First-principles data

Ni2InBi (space group Pmn21) was studied in PBE, where its volume equals 18 Å³/atom.